Calculated properties

Crystal; Space group; Method; μ_Rh [Bohr magnetons]; μ_Ir [Bohr magnetons]
Ni3Rh2Ir2; C2/m, monoclinic; r²SCAN; 0.30; 0.24